When SrZn₂Ge₂ (space group I4/mmm, No. 139) is calculated with PBEsol, the wavenumber of the lowest-lying optical phonon at the Brillouin zone centre (negative if imaginary) is -48.11 1/cm.
When gray antimony (Sb) (under 1 GPa) is calculated with PBEsol, the lattice parameter a is 4.302 angstrom, the lattice constant c is 10.94 angstrom, the mass per unit volume is 6.916 g/cm3, the average nearest-neighbor distance is 2.917 angstrom, the smallest first-neighbour distance of antimony is 2.917 angstrom and the longest Sb bond length in the first coordination shell is 2.917 angstrom. In the lab, Sb (hexagonal, R-3m) at ambient pressure shows a density of 6.69 g/cm³ (293 K). In the lab, Sb (rhombohedral, R-3m) at ambient pressure shows a = 4.308, c = 11.274 Å (298 K).